Relaxed structures from a DFT study of a C dangling bond (backed by three Si) near the interface of nitrided SiO2 on the polar faces of 4H-SiC

They can include metastable forms and reference structures, such as a clean host or a free molecule. Learned potentials proposed many of the starting structures, and made any amorphous part.

A reaction's end (C83H5N13O62Si122), relaxed in r2SCAN:
285
Lattice="11.0972 0 0 -0.4268 11.089 0 -0.4669 -0.38 26.8402" pbc="T T T"
C 7.98 0.694 0.554
C 2.024 2.061 0.714
C 3.295 7.3 0.733
C 0.211 7.93 0.695
C 10.122 2.926 0.817
C 6.328 6.512 0.767
N 4.998 1.374 0.934
N 8.368 8.779 0.897
N 5.4 9.56 0.883
N 10.539 10.963 0.906
N 7.085 3.604 0.983
N 4.179 4.285 0.984
C 1.178 5.053 0.961
N 9.239 5.819 1.029
N 2.443 10.244 0.95
Si 9.722 1.125 1.323
Si 5.027 7.853 1.318
Si 10.043 9.278 1.298
Si 7.099 10.002 1.267
Si 1.572 0.322 1.366
Si 6.675 1.898 1.361
Si 3.75 2.587 1.374
Si 8.768 4.129 1.446
Si 5.831 4.775 1.448
Si 8.039 7.07 1.417
Si 1.989 8.548 1.353
Si 4.133 10.754 1.374
Si 0.751 3.319 1.462
Si 2.929 5.515 1.453
Si -0.178 6.248 1.51
C 9.678 1.126 3.228
C 4.992 7.771 3.225
C 1.987 8.494 3.248
C 10.121 9.233 3.218
C 7.124 10.024 3.198
C 1.572 0.375 3.259
C 6.704 1.852 3.253
C 3.706 2.589 3.271
C 0.737 3.32 3.323
C 8.825 4.082 3.313
C 5.848 4.825 3.314
C 2.877 5.563 3.318
C 7.971 7.054 3.293
C 4.136 10.73 3.261
C -0.134 6.29 3.353
Si 6.271 0.137 3.889
Si 3.281 0.866 3.902
Si 0.293 1.595 3.905
Si 8.401 2.347 3.902
Si 5.421 3.086 3.91
Si 2.447 3.824 3.931
Si 10.539 4.556 3.943
Si 7.55 5.325 3.934
Si 4.579 6.06 3.924
Si 1.583 6.785 3.929
Si 9.679 7.538 3.926
Si 6.695 8.295 3.879
Si 3.705 9.004 3.881
Si 0.715 9.736 3.885
Si 8.832 10.481 3.857
C 6.271 0.135 5.791
C 3.285 0.871 5.797
C 0.295 1.601 5.794
C 8.407 2.348 5.795
C 5.427 3.091 5.799
C 2.443 3.832 5.812
C 10.543 4.566 5.819
C 7.553 5.322 5.815
C 4.576 6.061 5.81
C 1.583 6.789 5.816
C 9.681 7.537 5.811
C 6.691 8.281 5.786
C 3.706 9.002 5.787
C 0.721 9.734 5.784
C 8.831 10.477 5.765
Si 1.577 0.367 6.41
Si 9.684 1.106 6.406
Si 6.702 1.857 6.426
Si 3.723 2.598 6.422
Si 0.731 3.331 6.421
Si 8.828 4.081 6.419
Si 5.848 4.821 6.433
Si 2.872 5.561 6.429
Si -0.134 6.303 6.424
Si 7.973 7.048 6.432
Si 4.99 7.783 6.43
Si 2.003 8.512 6.434
Si 10.112 9.257 6.423
Si 7.124 9.997 6.417
Si 4.137 10.728 6.422
C 1.582 0.365 8.29
C 9.686 1.104 8.285
C 6.703 1.862 8.316
C 3.73 2.603 8.301
C 0.733 3.336 8.302
C 8.823 4.088 8.292
C 5.845 4.821 8.322
C 2.874 5.562 8.307
C -0.137 6.309 8.3
C 7.977 7.045 8.324
C 4.989 7.778 8.321
C 2.002 8.512 8.332
C 10.116 9.261 8.317
C 7.124 9.995 8.311
C 4.137 10.728 8.32
Si -0.119 -0.104 8.945
Si 7.983 0.63 8.945
Si 4.994 1.367 8.949
Si 2.031 2.08 8.899
Si 10.09 2.838 8.879
Si 7.128 3.593 8.947
Si 1.16 5.096 8.903
Si 9.264 5.805 8.944
Si 8.409 8.773 8.95
Si 4.141 4.327 8.959
Si 6.269 6.547 8.955
Si 3.285 7.28 8.967
Si 0.288 8.023 8.961
Si 5.417 9.496 8.956
Si 2.427 10.237 8.964
C 10.084 2.839 10.729
C -0.111 -0.094 10.849
C 7.986 0.636 10.842
C 4.991 1.369 10.844
C 2.042 2.072 10.761
C 7.136 3.6 10.843
C 1.163 5.109 10.764
C 9.269 5.803 10.847
C 8.412 8.782 10.843
C 4.145 4.33 10.868
C 6.273 6.547 10.851
C 3.278 7.273 10.873
C 0.277 8.02 10.87
C 5.412 9.487 10.856
C 2.422 10.233 10.874
Si 0.73 3.337 11.167
Si 9.707 1.147 11.449
Si 7.987 7.051 11.449
Si 1.588 0.399 11.512
Si 6.698 1.875 11.454
Si 3.703 2.603 11.475
Si 8.864 4.067 11.452
Si 5.863 4.824 11.492
Si 2.843 5.543 11.502
Si -0.123 6.279 11.501
Si 4.984 7.754 11.504
Si 1.983 8.499 11.496
Si 10.116 9.284 11.485
Si 7.117 10.002 11.466
Si 4.139 10.73 11.472
C 0.733 3.333 12.892
C 9.725 1.175 13.347
C 6.683 1.888 13.323
C 7.997 7.063 13.313
C 3.688 2.615 13.386
C 8.9 4.055 13.373
C 5.903 4.836 13.407
C 2.825 5.508 13.44
C 4.968 7.727 13.426
C 1.968 8.493 13.379
C 10.112 9.318 13.393
C 7.109 10.012 13.353
C 4.137 10.718 13.362
C 1.592 0.423 13.502
C -0.128 6.259 13.456
Si 0.358 1.843 13.914
Si 8.406 2.363 13.94
Si 2.212 3.741 13.906
Si -0.374 4.388 13.919
Si 7.661 5.336 13.939
Si 3.685 8.99 13.935
Si 6.255 0.163 13.959
Si 3.333 0.892 14.02
Si 5.422 3.131 14.004
Si 9.676 7.59 13.967
Si 6.698 8.268 13.985
Si 8.804 10.557 13.954
Si 4.551 5.968 14.07
Si 1.569 6.743 14.089
Si 0.717 9.752 14.075
C 0.735 3.304 15.213
H 6.709 8.261 15.466
O 3.638 0.971 15.646
O 8.389 2.193 15.58
O 7.95 5.465 15.554
O 3.493 8.959 15.558
O 8.557 10.738 15.59
N 6.302 0.411 15.704
O 4.551 5.683 15.712
N 9.501 7.793 15.678
N 5.376 3.106 15.767
N 0.737 9.445 15.822
N 1.641 6.817 15.866
Si 7.926 0.753 16.203
Si 5.057 1.466 16.308
H 0.72 3.279 16.302
Si 2.137 8.462 16.297
Si 8.987 6.337 16.442
Si 5.02 4.5 16.746
O 10.362 5.461 16.695
Si -0.621 8.795 16.701
Si 0.615 6.275 17.168
O 6.14 5.177 17.716
O 0.032 7.701 17.723
O 7.933 0.856 17.781
O 8.232 6.785 17.769
O 2.6 8.472 17.821
O 9.773 9.715 17.831
O 4.905 1.514 17.925
O 3.936 3.94 17.859
Si 6.884 6.35 18.536
O 1.17 5.685 18.592
O 5.963 7.675 18.704
O 0.296 0.672 18.837
Si 4.019 2.598 18.778
O 2.526 2.03 19.011
Si 10.029 10.485 19.223
Si 7.644 0.378 19.286
O 6.045 10.341 19.34
Si 2.482 8.897 19.359
O 2.105 10.468 19.394
Si 1.73 0.773 19.594
O 9.021 -0.251 19.807
Si 5.546 8.839 19.754
O 7.441 5.794 19.941
Si 0.669 6.435 19.985
O 3.955 8.79 20.002
O 7.461 1.742 20.13
O 10.129 6.257 20.074
O 1.423 7.89 20.066
O 4.682 2.794 20.231
O -0.357 9.816 20.556
Si 8.827 5.524 20.737
O 8.991 3.896 20.846
O 1.403 0.883 21.192
O 6.234 8.438 21.154
Si 7.999 2.702 21.331
O 1.175 5.729 21.342
Si 5.235 2.561 21.729
Si 0.224 10.667 21.833
O 6.63 3.366 21.904
O 5.553 1.008 22.108
O 8.602 6.124 22.212
O 7.615 10.402 22.174
O 8.727 1.815 22.48
Si 6.622 9.183 22.518
O 10.547 -0.013 22.808
O 4.147 2.995 22.812
O 1.298 9.899 22.774
Si 1.337 5.734 22.935
Si 8.995 0.304 23.011
O 1.981 4.282 23.199
O 5.332 9.783 23.279
Si 5.316 0.224 23.509
Si 7.764 6.584 23.493
O 2.34 6.877 23.484
O 7.352 8.131 23.456
O 6.445 5.661 23.686
O -0.05 5.987 23.729
O 3.745 0.25 23.801
Si 3.233 3.623 23.96
Si 2.076 10.374 24.122
O 8.628 0.003 24.578
O 4.625 7.308 24.624
O 4.179 4.691 24.735
O 6.144 0.86 24.772
Si 5.308 5.846 24.81
O 8.694 6.53 24.794
Si 3.037 7.541 24.772
O 2.638 9.082 24.885
O 2.621 2.55 25.013
O 1.547 0.133 25.107
Si 10.169 6.01 25.091
O -0.058 2.141 25.214
H 1.401 4.585 25.24
O 8.266 2.354 25.358
Si 7.599 0.852 25.517
O 9.973 4.445 25.501
H 1.789 5.143 25.524
Si 1.432 1.651 25.668
Si 9.73 2.886 25.84
O 2.605 6.782 26.145
O -0.241 7.095 26.126
O 6.102 5.86 26.213
H 0.686 4.667 26.725

A reaction's end (C83H5N13O62Si122), relaxed in r2SCAN:
285
Lattice="11.0972 0 0 -0.4268 11.089 0 -0.4669 -0.38 26.8402" pbc="T T T"
C 7.983 0.694 0.558
C 2.027 2.062 0.717
C 3.298 7.301 0.736
C 0.215 7.931 0.699
C 10.126 2.926 0.821
C 6.332 6.513 0.771
N 5.001 1.375 0.938
N 8.372 8.78 0.901
N 5.404 9.561 0.887
N 10.542 10.964 0.91
N 7.089 3.605 0.988
N 4.183 4.286 0.988
C 1.181 5.053 0.964
N 9.242 5.819 1.033
N 2.447 10.245 0.954
Si 9.726 1.125 1.327
Si 5.03 7.853 1.321
Si 10.046 9.279 1.302
Si 7.102 10.003 1.271
Si 1.575 0.323 1.37
Si 6.678 1.898 1.365
Si 3.753 2.587 1.377
Si 8.772 4.13 1.45
Si 8.042 7.071 1.421
Si 1.992 8.549 1.357
Si 4.136 10.754 1.377
Si 0.754 3.32 1.466
Si 5.835 4.775 1.452
Si 2.932 5.515 1.456
Si -0.175 6.249 1.513
C 9.681 1.127 3.232
C 4.995 7.772 3.229
C 10.124 9.233 3.222
C 7.127 10.025 3.202
C 1.575 0.376 3.263
C 6.707 1.853 3.257
C 3.709 2.59 3.274
C 0.74 3.321 3.327
C 8.828 4.083 3.317
C 5.852 4.826 3.318
C 2.88 5.564 3.322
C 7.975 7.055 3.297
C 1.99 8.495 3.252
C 4.139 10.731 3.265
C -0.131 6.291 3.357
Si 6.275 0.137 3.893
Si 3.284 0.867 3.906
Si 0.296 1.596 3.909
Si 8.405 2.348 3.906
Si 5.424 3.087 3.914
Si 2.45 3.825 3.934
Si 10.543 4.557 3.947
Si 7.554 5.325 3.938
Si 4.582 6.061 3.928
Si 1.586 6.786 3.933
Si 9.683 7.539 3.93
Si 6.699 8.296 3.883
Si 3.708 9.005 3.885
Si 0.719 9.736 3.889
Si 8.836 10.482 3.86
C 6.275 0.136 5.795
C 3.288 0.872 5.801
C 0.298 1.602 5.798
C 8.411 2.348 5.799
C 5.431 3.091 5.803
C 2.446 3.832 5.816
C 10.546 4.566 5.823
C 7.556 5.323 5.819
C 4.58 6.061 5.814
C 1.586 6.79 5.82
C 9.684 7.538 5.814
C 6.694 8.282 5.79
C 3.709 9.003 5.791
C 0.725 9.735 5.788
C 8.835 10.478 5.769
Si 1.58 0.368 6.414
Si 9.688 1.107 6.41
Si 6.705 1.858 6.43
Si 3.727 2.598 6.426
Si 0.734 3.332 6.425
Si 8.831 4.082 6.423
Si 5.851 4.822 6.437
Si 2.875 5.562 6.433
Si -0.131 6.303 6.428
Si 7.977 7.049 6.436
Si 4.994 7.783 6.434
Si 2.006 8.513 6.437
Si 10.115 9.258 6.427
Si 7.128 9.998 6.42
Si 4.14 10.729 6.426
C 1.585 0.366 8.294
C 9.689 1.105 8.289
C 6.706 1.863 8.32
C 3.733 2.604 8.305
C 0.736 3.337 8.306
C 8.827 4.089 8.296
C 5.848 4.821 8.325
C 2.878 5.563 8.311
C -0.134 6.309 8.304
C 7.98 7.045 8.328
C 4.992 7.779 8.325
C 2.006 8.513 8.335
C 10.119 9.262 8.32
C 7.127 9.996 8.315
C 4.14 10.728 8.324
Si -0.116 -0.103 8.948
Si 7.986 0.63 8.949
Si 2.035 2.08 8.903
Si 10.093 2.839 8.883
Si 1.163 5.096 8.906
Si 9.267 5.806 8.948
Si 4.998 1.368 8.953
Si 7.131 3.593 8.951
Si 4.145 4.327 8.963
Si 6.272 6.547 8.959
Si 3.288 7.28 8.97
Si 0.292 8.023 8.965
Si 8.412 8.774 8.954
Si 5.42 9.497 8.96
Si 2.43 10.237 8.967
C 10.088 2.839 10.733
C 7.989 0.636 10.846
C 4.994 1.37 10.848
C 2.046 2.073 10.764
C 7.139 3.6 10.847
C 1.166 5.11 10.768
C 8.415 8.782 10.847
C -0.108 -0.093 10.853
C 4.148 4.331 10.872
C 9.273 5.804 10.85
C 6.276 6.547 10.855
C 3.281 7.273 10.877
C 0.281 8.021 10.873
C 5.415 9.487 10.86
C 2.425 10.234 10.878
Si 0.733 3.338 11.171
Si 1.591 0.399 11.516
Si 9.711 1.147 11.453
Si 6.701 1.876 11.458
Si 3.706 2.604 11.479
Si 8.867 4.068 11.456
Si 5.866 4.825 11.496
Si 2.847 5.544 11.506
Si -0.12 6.28 11.504
Si 7.991 7.051 11.453
Si 4.988 7.755 11.508
Si 1.986 8.5 11.5
Si 10.12 9.285 11.489
Si 7.121 10.002 11.47
Si 4.142 10.731 11.476
C 0.736 3.334 12.896
C 6.687 1.888 13.327
C 8 7.063 13.317
C 9.728 1.176 13.351
C 3.691 2.616 13.389
C 8.904 4.056 13.377
C 5.906 4.836 13.411
C 2.828 5.509 13.444
C 4.971 7.727 13.43
C 1.972 8.493 13.382
C 10.115 9.318 13.396
C 7.112 10.013 13.357
C 4.14 10.719 13.365
C 1.595 0.423 13.506
C -0.125 6.259 13.46
Si 0.361 1.844 13.918
Si 8.409 2.363 13.944
Si 2.216 3.742 13.91
Si -0.371 4.389 13.923
Si 7.664 5.337 13.943
Si 3.689 8.991 13.939
Si 6.258 0.164 13.963
Si 3.337 0.893 14.023
Si 5.425 3.132 14.008
Si 9.679 7.591 13.971
Si 6.701 8.268 13.989
Si 8.808 10.558 13.958
Si 4.554 5.968 14.073
Si 1.572 6.743 14.092
Si 0.721 9.752 14.079
C 0.738 3.305 15.217
H 6.712 8.261 15.47
O 3.641 0.971 15.649
O 8.392 2.193 15.584
O 7.952 5.467 15.558
O 3.496 8.959 15.562
O 8.56 10.739 15.594
N 6.305 0.411 15.708
O 4.553 5.684 15.716
N 9.505 7.794 15.682
N 5.379 3.106 15.771
N 0.741 9.446 15.826
N 1.644 6.817 15.869
Si 7.929 0.753 16.207
Si 5.06 1.466 16.312
H 0.723 3.28 16.306
Si 2.141 8.461 16.301
Si 8.989 6.338 16.446
O 10.364 5.462 16.7
Si -0.617 8.796 16.705
Si 5.023 4.501 16.75
Si 0.618 6.275 17.172
O 6.142 5.178 17.72
O 0.035 7.701 17.726
O 7.936 0.856 17.785
O 8.234 6.787 17.773
O 2.605 8.468 17.825
O 9.779 9.717 17.834
O 4.908 1.514 17.928
O 3.939 3.94 17.862
Si 6.886 6.352 18.54
O 1.172 5.685 18.596
O 5.963 7.675 18.71
O 0.294 0.677 18.847
Si 4.021 2.598 18.782
O 2.529 2.03 19.015
Si 10.031 10.486 19.229
Si 7.645 0.377 19.29
O 6.044 10.342 19.342
Si 2.483 8.897 19.361
O 2.103 10.468 19.391
Si 1.732 0.774 19.598
O 9.02 -0.257 19.809
Si 5.546 8.84 19.758
O 7.444 5.795 19.945
Si 0.672 6.435 19.988
O 3.956 8.793 20.006
O 7.465 1.74 20.134
O 10.131 6.257 20.077
O 1.424 7.891 20.069
O 4.685 2.793 20.235
O -0.354 9.818 20.561
Si 8.83 5.523 20.74
O 8.994 3.895 20.848
O 1.411 0.882 21.197
O 6.235 8.441 21.158
Si 8.002 2.702 21.334
O 1.177 5.729 21.345
Si 5.238 2.561 21.732
Si 0.228 10.667 21.838
O 6.633 3.366 21.907
O 5.557 1.008 22.113
O 8.606 6.122 22.216
O 7.62 10.402 22.18
O 8.729 1.815 22.484
Si 6.625 9.184 22.522
O 10.551 -0.009 22.812
O 4.15 2.995 22.816
O 1.301 9.899 22.78
Si 1.34 5.735 22.939
Si 8.999 0.305 23.015
O 1.984 4.283 23.203
O 5.337 9.784 23.285
Si 5.32 0.225 23.514
Si 7.767 6.583 23.496
O 2.343 6.878 23.487
O 7.356 8.13 23.458
O 6.448 5.66 23.69
O -0.046 5.988 23.733
O 3.748 0.25 23.805
Si 3.236 3.623 23.963
Si 2.079 10.374 24.127
O 8.632 0.005 24.583
O 4.629 7.307 24.628
O 4.183 4.69 24.739
O 6.148 0.862 24.776
Si 5.311 5.846 24.815
O 8.697 6.53 24.797
Si 3.04 7.541 24.776
O 2.642 9.082 24.89
O 2.624 2.551 25.016
O 1.55 0.133 25.112
Si 10.173 6.01 25.095
O -0.055 2.142 25.218
H 1.402 4.586 25.244
O 8.269 2.356 25.362
Si 7.603 0.853 25.521
O 9.977 4.446 25.506
H 1.791 5.143 25.526
Si 1.435 1.652 25.672
Si 9.733 2.886 25.844
O 2.608 6.782 26.149
O -0.238 7.096 26.13
O 6.106 5.86 26.218
H 0.689 4.667 26.729

A reaction's end (C83H5N13O62Si122), relaxed in HSE06:
285
Lattice="11.0972 0 0 -0.4268 11.089 0 -0.4669 -0.38 26.8402" pbc="T T T"
C 7.981 0.694 0.568
C 2.025 2.063 0.728
C 3.293 7.303 0.738
C 0.203 7.928 0.699
C 10.12 2.927 0.836
C 6.321 6.515 0.774
N 8.364 8.781 0.918
N 5.397 9.562 0.906
N 10.537 10.963 0.925
N 4.997 1.375 0.957
N 7.083 3.606 1.004
N 4.178 4.286 1.006
C 1.176 5.054 0.974
N 9.233 5.819 1.05
N 2.441 10.245 0.97
Si 9.721 1.124 1.339
Si 5.023 7.855 1.337
Si 10.04 9.278 1.315
Si 7.096 10.003 1.286
Si 1.57 0.323 1.381
Si 6.673 1.899 1.378
Si 3.75 2.588 1.393
Si 8.033 7.072 1.432
Si 1.983 8.548 1.366
Si 4.13 10.755 1.395
Si 0.75 3.32 1.477
Si 8.764 4.131 1.465
Si 5.829 4.777 1.465
Si 2.929 5.518 1.467
Si -0.184 6.248 1.524
C 9.674 1.127 3.24
C 4.987 7.773 3.239
C 10.117 9.233 3.229
C 7.12 10.026 3.211
C 1.569 0.377 3.271
C 6.702 1.853 3.266
C 3.703 2.59 3.285
C 0.735 3.321 3.336
C 8.821 4.083 3.329
C 5.845 4.827 3.328
C 2.874 5.565 3.33
C 7.965 7.056 3.305
C 1.982 8.495 3.258
C 4.132 10.731 3.277
C -0.138 6.292 3.365
Si 6.268 0.138 3.901
Si 3.277 0.868 3.914
Si 0.289 1.596 3.914
Si 8.398 2.348 3.913
Si 5.418 3.087 3.92
Si 2.444 3.827 3.94
Si 7.547 5.327 3.945
Si 4.575 6.062 3.935
Si 1.579 6.787 3.938
Si 9.675 7.54 3.935
Si 6.69 8.297 3.889
Si 3.7 9.005 3.891
Si 0.712 9.736 3.894
Si 8.829 10.482 3.866
Si 10.536 4.557 3.952
C 6.267 0.136 5.799
C 3.28 0.872 5.805
C 0.29 1.602 5.801
C 8.403 2.348 5.802
C 5.424 3.092 5.806
C 2.439 3.833 5.819
C 10.539 4.567 5.826
C 7.548 5.324 5.822
C 4.572 6.062 5.816
C 1.579 6.79 5.822
C 9.675 7.539 5.816
C 6.686 8.283 5.792
C 3.701 9.003 5.794
C 0.717 9.735 5.789
C 8.827 10.477 5.77
Si 1.572 0.368 6.413
Si 9.68 1.107 6.409
Si 6.698 1.858 6.43
Si 3.719 2.599 6.425
Si 0.727 3.332 6.424
Si 8.823 4.082 6.421
Si 5.843 4.822 6.437
Si 2.868 5.562 6.432
Si -0.139 6.304 6.426
Si 7.968 7.05 6.436
Si 4.985 7.784 6.434
Si 1.998 8.513 6.438
Si 10.108 9.258 6.426
Si 7.12 9.998 6.42
Si 4.132 10.729 6.426
C 1.576 0.365 8.29
C 9.68 1.104 8.284
C 6.698 1.863 8.317
C 3.725 2.604 8.301
C 0.728 3.337 8.303
C 8.818 4.09 8.291
C 5.84 4.822 8.322
C 2.87 5.563 8.307
C -0.142 6.31 8.299
C 7.972 7.046 8.325
C 4.984 7.779 8.322
C 1.997 8.513 8.332
C 10.111 9.262 8.317
C 7.118 9.996 8.312
C 4.131 10.728 8.321
Si -0.124 -0.103 8.943
Si 7.978 0.631 8.942
Si 4.989 1.368 8.947
Si 2.027 2.079 8.895
Si 10.084 2.839 8.873
Si 7.123 3.594 8.945
Si 1.155 5.098 8.898
Si 9.259 5.806 8.942
Si 8.403 8.774 8.947
Si 4.136 4.328 8.957
Si 6.263 6.547 8.953
Si 3.28 7.28 8.965
Si 0.283 8.023 8.959
Si 5.412 9.496 8.954
Si 2.422 10.237 8.962
C 10.077 2.839 10.72
C -0.116 -0.093 10.844
C 7.98 0.637 10.836
C 4.985 1.37 10.838
C 2.038 2.071 10.753
C 7.131 3.601 10.836
C 1.158 5.112 10.756
C 9.264 5.804 10.84
C 6.267 6.547 10.845
C 8.406 8.783 10.837
C 4.14 4.332 10.863
C 3.272 7.273 10.868
C 0.271 8.021 10.864
C 5.405 9.486 10.851
C 2.415 10.233 10.869
Si 0.724 3.338 11.146
Si 9.701 1.147 11.439
Si 6.692 1.877 11.444
Si 8.858 4.067 11.443
Si 7.982 7.051 11.438
Si 1.582 0.399 11.505
Si 3.697 2.604 11.466
Si 5.858 4.825 11.484
Si 2.837 5.543 11.495
Si -0.129 6.28 11.493
Si 4.978 7.754 11.497
Si 1.977 8.499 11.486
Si 10.11 9.285 11.476
Si 7.111 10.003 11.456
Si 4.132 10.73 11.463
C 0.726 3.334 12.869
C 9.72 1.176 13.335
C 6.676 1.89 13.311
C 7.992 7.064 13.3
C 7.101 10.014 13.339
C 4.129 10.718 13.35
C 3.68 2.618 13.373
C 8.897 4.055 13.359
C 5.899 4.836 13.397
C 2.817 5.506 13.429
C -0.136 6.257 13.443
C 4.961 7.724 13.415
C 1.96 8.491 13.367
C 10.104 9.319 13.381
C 1.584 0.424 13.489
Si 6.247 0.167 13.943
Si 0.351 1.846 13.891
Si 8.399 2.362 13.924
Si 2.203 3.74 13.885
Si -0.38 4.387 13.898
Si 7.659 5.338 13.924
Si 3.677 8.988 13.921
Si 8.795 10.559 13.94
Si 3.327 0.894 14.003
Si 5.414 3.132 13.992
Si 9.671 7.59 13.953
Si 6.692 8.269 13.968
Si 4.544 5.964 14.058
Si 1.56 6.741 14.077
Si 0.711 9.75 14.059
C 0.727 3.304 15.182
H 6.705 8.265 15.448
O 7.954 5.468 15.534
O 3.482 8.952 15.541
O 3.633 0.974 15.625
O 8.382 2.193 15.562
O 8.543 10.742 15.572
N 6.293 0.417 15.685
O 4.54 5.674 15.697
N 9.498 7.794 15.663
N 5.367 3.108 15.752
N 0.731 9.441 15.8
N 1.63 6.813 15.852
Si 7.915 0.757 16.183
Si 5.048 1.47 16.288
H 0.711 3.275 16.27
Si 2.124 8.457 16.274
Si 8.986 6.338 16.425
Si 5.014 4.5 16.735
O 10.358 5.461 16.681
Si -0.621 8.793 16.683
Si 0.606 6.276 17.157
O 6.132 5.185 17.699
O 8.224 6.783 17.748
O 0.023 7.699 17.705
O 7.919 0.859 17.76
O 2.58 8.476 17.799
O 9.798 9.723 17.815
O 4.893 1.514 17.902
O 3.942 3.938 17.855
Si 6.882 6.35 18.522
O 1.155 5.686 18.584
O 5.963 7.672 18.704
O 0.279 0.688 18.837
Si 4.01 2.589 18.763
O 2.517 2.023 18.983
Si 10.026 10.491 19.212
Si 7.634 0.37 19.259
Si 2.465 8.897 19.335
O 6.033 10.338 19.31
O 2.08 10.465 19.375
Si 1.719 0.775 19.579
Si 5.532 8.843 19.737
O 9.003 -0.275 19.771
O 7.445 5.793 19.922
Si 0.663 6.432 19.98
O 1.41 7.89 20.045
O 3.941 8.793 19.968
O 7.455 1.723 20.117
O 10.126 6.242 20.078
O 4.658 2.762 20.225
O -0.365 9.841 20.556
Si 8.82 5.508 20.727
O 8.974 3.881 20.822
O 6.204 8.466 21.148
O 1.409 0.896 21.177
Si 7.979 2.693 21.312
O 1.171 5.748 21.348
Si 5.215 2.556 21.723
Si 0.22 10.694 21.828
O 6.61 3.363 21.871
O 5.544 1.016 22.131
O 8.589 6.088 22.207
O 7.635 10.393 22.171
O 8.696 1.817 22.474
Si 6.627 9.189 22.509
O 10.545 0.029 22.798
O 4.132 3.006 22.803
O 1.287 9.932 22.779
Si 1.328 5.741 22.942
Si 8.989 0.315 23.007
O 1.973 4.291 23.202
O 5.36 9.796 23.297
O 7.357 8.117 23.422
Si 5.323 0.228 23.529
Si 7.763 6.572 23.486
O 2.328 6.879 23.497
O 6.444 5.662 23.706
O -0.052 5.986 23.745
O 3.754 0.238 23.823
Si 3.226 3.631 23.958
Si 2.069 10.383 24.13
O 8.623 0.015 24.573
O 4.612 7.308 24.62
O 4.177 4.693 24.731
O 6.148 0.866 24.791
Si 5.298 5.852 24.819
O 8.696 6.535 24.784
Si 3.027 7.543 24.781
O 2.612 9.079 24.884
O 2.616 2.563 25.015
O 1.551 0.147 25.119
Si 10.165 6.014 25.103
O -0.054 2.157 25.238
H 1.4 4.597 25.245
O 8.274 2.354 25.378
Si 7.604 0.855 25.528
O 9.966 4.454 25.524
H 1.788 5.155 25.535
Si 1.435 1.662 25.681
Si 9.732 2.893 25.861
O -0.261 7.098 26.148
O 6.07 5.874 26.231
O 2.614 6.796 26.164
H 0.686 4.668 26.738
